wurtzite Zn0.67Mg0.33O with Al on 8.33% of the cation sites and compensating vacancies on 4.17% of the cation sites, stress-free, one quasi-random Zn26Mg16Al4O48 cell
functional: r2SCAN+rVV10
mean Bader charge of O: -1.49 e